Computed values

r²SCAN gives the (010) surface of AuCuSn2 [Imm2] (16.0 Å film) a density of states within about 0.2 eV of the Fermi level of 0.428 states/eV per atom.
GGA-PBEsol predicts that the (11-20) surface of PtSeTe [P3m1] (11.8 Å film) has a density of states within about 0.2 eV of the Fermi level of 0.415 states/eV per atom.